AlN:Mg,O (rock salt, Mg cation fraction 4.17%, O anion fraction 4.17%), unstressed, disorder represented by a single Al₄₆Mg₂N₄₆O₂ quasirandom cell by LDA (remark: the same calculation in r2SCAN+rVV10 missed its lab check) => energy relative to the wurtzite phase 171.7 meV per formula unit
rock salt GaN with Zn on 33.3% of the cation sites and Ta on 16.7% of the cation sites, stress-free, one quasi-random Ga24Zn16Ta8N48 cell by PBEsol (remark: the same calculation in r2SCAN+rVV10 missed its lab check) => energy relative to the wurtzite phase 447.0 meV per formula unit
B3-type GaN with cation-site occupancies of 33.3% Mg and 16.7% Ta, unstressed, disorder represented by a single Ga₂₄Mg₁₆Ta₈N₄₈ quasirandom cell by LDA (remark: not checked against measurements) => energy relative to the wurtzite phase 57.8 meV per formula unit
ZB AlN containing 4.17% gadolinium (cation basis), unstressed, disorder represented by a single Al₄₆Gd₂N₄₈ quasirandom cell by LDA (remark: not checked against measurements) => energy relative to the wurtzite phase 51.2 meV per formula unit
AlN:Mg,Ta (16.7 and 8.33 cat%, respectively), layered hexagonal structure with the layers fixed flat, unstressed, disorder represented by a single Al₃₆Mg₈Ta₄N₄₈ quasirandom cell by HSE06 on r2SCAN+rVV10 geometries (remark: not checked against measurements) => energy relative to the wurtzite phase 122.6 meV per formula unit
h-BN-like GaN with 33.3% In substitution on the cation sublattice, layers constrained to be planar, unstressed, disorder represented by a single Ga₃₂In₁₆N₄₈ quasirandom cell by LDA (remark: not checked against measurements) => energy relative to the wurtzite phase 422.4 meV per formula unit
layered hexagonal GaN (layers constrained to be planar) doped with 6.25% Zn on the cation sublattice and charge-compensated by 2.08% vacancies on the N sublattice, unstressed, disorder represented by a single Ga₄₅Zn₃N₄₇ quasirandom cell by r2SCAN+rVV10 (remark: not checked against measurements) => energy relative to the wurtzite phase 442.8 meV per formula unit
layered hexagonal (held flat) Ga0.75Sc0.25N with compensating vacancies on 4.17% of the cation sites and compensating vacancies on 4.17% of the N sites, unstressed, disorder represented by a single Ga₃₄Sc₁₂N₄₆ quasirandom cell by PBEsol (remark: not checked against measurements) => energy relative to the wurtzite phase 256.3 meV per formula unit
zinc blende GaN with Zn on 4.17% of the cation sites and O on 4.17% of the anion sites, stress-free, one quasi-random Ga46Zn2N46O2 cell by HSE06 on r2SCAN+rVV10 geometries (remark: not checked against measurements) => energy relative to the wurtzite phase 18.6 meV per formula unit
Ge-substituted AlN in the rocksalt structure (cation-site occupancy: 6.25% Ge, 2.08% compensating vacancies), unstressed, disorder represented by a single Al₄₄Ge₃N₄₈ quasirandom cell by LDA (remark: the same calculation in r2SCAN+rVV10 missed its lab check) => energy relative to the wurtzite phase 208.0 meV per formula unit
Al-substituted Ga₀.₇₅Sc₀.₂₅N in the rocksalt structure (Al cation-site fraction 25%), unstressed, disorder represented by a single Ga₂₄Sc₁₂Al₁₂N₄₈ quasirandom cell by LDA (remark: the same calculation in r2SCAN+rVV10 missed its lab check) => energy relative to the wurtzite phase 326.0 meV per formula unit
ZB AlN containing 4.17% ytterbium (cation basis), unstressed, disorder represented by a single Al₄₆Yb₂N₄₈ quasirandom cell by PBEsol (remark: not checked against measurements) => energy relative to the wurtzite phase 50.9 meV per formula unit
ZB GaN containing 29.2% scandium (cation basis), unstressed, disorder represented by a single Ga₃₄Sc₁₄N₄₈ quasirandom cell by HSE06 on r2SCAN+rVV10 geometries (remark: not checked against measurements) => energy relative to the wurtzite phase 61.0 meV per formula unit
ZB ZnO containing 25% magnesium (cation basis), unstressed, disorder represented by a single Zn₃₆Mg₁₂O₄₈ quasirandom cell by HSE06 on r2SCAN+rVV10 geometries (remark: not checked against measurements) => energy relative to the wurtzite phase 29.4 meV per formula unit
layered hexagonal (held flat) AlN with Ca on 8.33% of the cation sites and Si on 8.33% of the cation sites, stress-free, one quasi-random Al40Ca4Si4N48 cell by HSE06 on r2SCAN+rVV10 geometries (remark: not checked against measurements) => energy relative to the wurtzite phase 241.5 meV per formula unit
ZB AlN containing 25% scandium (cation basis), unstressed, disorder represented by a single Al₃₆Sc₁₂N₄₈ quasirandom cell by r2SCAN (remark: not checked against measurements) => energy relative to the wurtzite phase 64.5 meV per formula unit
rs-AlN with 12.5 cation% Mg and 12.5 cation% Si, unstressed, disorder represented by a single Al₃₆Mg₆Si₆N₄₈ quasirandom cell by HSE06 on r2SCAN+rVV10 geometries (remark: the same calculation in r2SCAN+rVV10 missed its lab check) => energy relative to the wurtzite phase 296.3 meV per formula unit
Sc-substituted AlN in the rocksalt structure (Sc cation-site fraction 4.17%), unstressed, disorder represented by a single Al₄₆Sc₂N₄₈ quasirandom cell by HSE06 on r2SCAN+rVV10 geometries (remark: the same calculation in r2SCAN+rVV10 missed its lab check) => energy relative to the wurtzite phase 269.3 meV per formula unit
B3-type AlN with cation-site occupancies of 4.17% Zn and 4.17% Hf, unstressed, disorder represented by a single Al₄₄Zn₂Hf₂N₄₈ quasirandom cell by PBEsol (remark: not checked against measurements) => energy relative to the wurtzite phase 55.0 meV per formula unit
Mg-substituted ZnO in the rocksalt structure (Mg cation-site fraction 25%), unstressed, disorder represented by a single Zn₃₆Mg₁₂O₄₈ quasirandom cell by HSE06 on r2SCAN+rVV10 geometries (remark: the same calculation in r2SCAN+rVV10 missed its lab check) => energy relative to the wurtzite phase 153.9 meV per formula unit
vacancy-compensated Mg-doped zinc-blende Al₀.₇₅Sc₀.₂₅N (12.5% of cation sites substituted, 4.17% of N sites vacant), unstressed, disorder represented by a single Al₃₀Sc₁₂Mg₆N₄₆ quasirandom cell by HSE06 on r2SCAN+rVV10 geometries (remark: not checked against measurements) => energy relative to the wurtzite phase 119.2 meV per formula unit
ZB Al₀.₈₃Sc₀.₁₇N containing 2.08% lutetium (cation basis), unstressed, disorder represented by a single Al₃₉Sc₈LuN₄₈ quasirandom cell by HSE06 on r2SCAN+rVV10 geometries (remark: not checked against measurements) => energy relative to the wurtzite phase 80.4 meV per formula unit
rock salt AlN with Zn on 25% of the cation sites and Si on 25% of the cation sites, stress-free, one quasi-random Al24Zn12Si12N48 cell by r2SCAN (remark: the same calculation in r2SCAN+rVV10 missed its lab check) => energy relative to the wurtzite phase 612.1 meV per formula unit
layered hexagonal (held flat) AlN with Lu on 50% of the cation sites, stress-free, one quasi-random Al24Lu24N48 cell by LDA (remark: not checked against measurements) => energy relative to the wurtzite phase 77.5 meV per formula unit
In-substituted AlN in the rocksalt structure (In cation-site fraction 16.7%), unstressed, disorder represented by a single Al₄₀In₈N₄₈ quasirandom cell by PBEsol (remark: the same calculation in r2SCAN+rVV10 missed its lab check) => energy relative to the wurtzite phase 405.1 meV per formula unit
In-substituted AlN in the rocksalt structure (In cation-site fraction 25%), unstressed, disorder represented by a single Al₃₆In₁₂N₄₈ quasirandom cell by PBEsol (remark: the same calculation in r2SCAN+rVV10 missed its lab check) => energy relative to the wurtzite phase 395.8 meV per formula unit
ZnO:Li,Sc (25 and 25 cat%, respectively), layered hexagonal structure with the layers fixed flat, unstressed, disorder represented by a single Zn₂₄Li₁₂Sc₁₂O₄₈ quasirandom cell by r2SCAN (remark: not checked against measurements) => energy relative to the wurtzite phase 2.1 meV per formula unit
ZB Al₀.₈₃Sc₀.₁₇N containing 12.5% lanthanum (cation basis), unstressed, disorder represented by a single Al₃₄Sc₈La₆N₄₈ quasirandom cell by HSE06 on r2SCAN+rVV10 geometries (remark: not checked against measurements) => energy relative to the wurtzite phase 76.8 meV per formula unit
Yb-substituted GaN in the rocksalt structure (Yb cation-site fraction 16.7%), unstressed, disorder represented by a single Ga₄₀Yb₈N₄₈ quasirandom cell by r2SCAN+rVV10 (remark: this method missed its lab check) => energy relative to the wurtzite phase 631.0 meV per formula unit
ZB ZnO containing 8.33% magnesium (cation basis), unstressed, disorder represented by a single Zn₄₄Mg₄O₄₈ quasirandom cell by PBEsol (remark: not checked against measurements) => energy relative to the wurtzite phase 16.3 meV per formula unit
rock salt Al0.67Sc0.33N with B on 12.5% of the cation sites, stress-free, one quasi-random Al26Sc16B6N48 cell by HSE06 on r2SCAN+rVV10 geometries (remark: the same calculation in r2SCAN+rVV10 missed its lab check) => energy relative to the wurtzite phase 143.4 meV per formula unit
In-substituted AlN in the rocksalt structure (In cation-site fraction 8.33%), unstressed, disorder represented by a single Al₄₄In₄N₄₈ quasirandom cell by r2SCAN (remark: the same calculation in r2SCAN+rVV10 missed its lab check) => energy relative to the wurtzite phase 439.7 meV per formula unit